First-principles data

- BiAuTe4(100) surface (P2/m, #10), film thickness 17.6 Å: GGA-PBEsol calculated band gap 0.00 eV